Formula, Space group, Case, Theory, Remark, Surface energy [J m⁻²]
ordered Mg1.5Zn0.5In, No. 123, "(110) surface plane, slab thickness = 6.7 Å", PBEsol, -, 0.71
BaScP, No. 129, "(101) surface plane, slab thickness = 7.8 Å", PET-MAD-S 1.6 (machine-learned potential), -, 0.90
MnFe2PdNi2, No. 123, "(110) surface plane, slab thickness = 3.7 Å", SevenNet-0 (machine-learned potential), -, 1.41
V3Mo2Ru, Cmmm, "(010) surface, 12.8 Å film", HSE06, doubtful: it includes the strain energy of another functional's geometry, 3.10
SrRuOsO6, No. 149, "(11-20) surface plane, slab thickness = 10.5 Å", r²SCAN, doubtful: it includes the strain energy of another functional's geometry, 0.83
In2O3, R-3, "(11-20) surface, 5.5 Å film", LDA, doubtful: it includes the strain energy of another functional's geometry, 1.37
SrPb2F6, Immm, "(001) surface, 18.6 Å film", r²SCAN, -, 0.33
KCrOsO6, No. 149, "(11-20) surface plane, slab thickness = 7.6 Å", r²SCAN, not the ground state, 0.01
RbLaSe2, No. 166, "(11-20) surface plane, slab thickness = 8.8 Å", r²SCAN, -, 0.58
K2CdCl4, No. 12, "(100) surface plane, slab thickness = 22.9 Å", MACE-MPA-0 (machine-learned potential), -, 0.20
Ca2PbSnO6, No. 14, "(010) surface plane, slab thickness = 8.7 Å", PBEsol, -, 1.19
La2PdCuGe2, No. 187, "(11-20) surface plane, slab thickness = 8.6 Å", PBEsol, -, 1.35
Hf2Ni2Zn3, No. 12, "(100) surface plane, slab thickness = 8.2 Å", r²SCAN, -, 2.08
TiPtCuAl, No. 216, "(110) surface plane, slab thickness = 10.8 Å", PET-OMat-S (machine-learned potential), -, 1.60
SrAg2Te2, I4/mmm, "(100) surface, 6.3 Å film", r²SCAN, -, 0.72
Pd2PtGe2, Cmc21, "(010) surface, 20.4 Å film", vdW-DF-cx, doubtful: it includes the strain energy of another functional's geometry, 1.33
TaFePt2, No. 139, "(100) surface plane, slab thickness = 5.7 Å", EAM (force field), -, 2.37
PtAu4Ag, Cmc21, "(010) surface, 7.4 Å film", HSE06, doubtful: it includes the strain energy of another functional's geometry, 0.98
ZnIn2GeN4, No. 121, "(100) surface plane, slab thickness = 11.9 Å", HISS, doubtful: it includes the strain energy of another functional's geometry, 2.84
ScRuNiZn, No. 216, "(110) surface plane, slab thickness = 4.3 Å", SevenNet-0 (machine-learned potential), -, 1.27
LaRhGa3, No. 107, "(100) surface plane, slab thickness = 8.6 Å", r²SCAN, -, 1.17
V5WRu4, No. 123, "(110) surface plane, slab thickness = 4.2 Å", PBEsol, -, 2.76
PtPdTe2Se2, Pc, "(010) surface, 19.6 Å film", HISS+SOC, doubtful: it includes the strain energy of another functional's geometry, 0.08
MgSc2Ir, No. 225, "(110) surface plane, slab thickness = 7.0 Å", PBEsol, -, 1.34
Ru5Ni, No. 155, "(10-10) surface plane, slab thickness = 4.0 Å", PBEsol, -, 3.40
Ta6Mo5Co, No. 71, "(001) surface plane, slab thickness = 13.5 Å", HSE06, doubtful: it includes the strain energy of another functional's geometry, 3.19
Pd6AlSn2, P-62m, "(10-10) surface, 6.1 Å film", HSE06, doubtful: it includes the strain energy of another functional's geometry, 1.28
CaAu2Al, R-3m, "(11-20) surface, 8.9 Å film", PBEsol+D3(BJ), doubtful: it includes the strain energy of another functional's geometry, 1.48
Nb2Co3Zn2, No. 166, "(0001) surface plane, slab thickness = 19.0 Å", BLYP, doubtful: it includes the strain energy of another functional's geometry, 0.85
V5Mo3, No. 123, "(110) surface plane, slab thickness = 10.7 Å", HSE06, doubtful: it includes the strain energy of another functional's geometry, 2.82
Au6Ag2Zn3, No. 12, "(100) surface plane, slab thickness = 13.9 Å", SG4, doubtful: it includes the strain energy of another functional's geometry, 1.26
Cu2Ni3Sn2, No. 8, "(010) surface plane, slab thickness = 9.7 Å", HSE06, doubtful: it includes the strain energy of another functional's geometry, 1.14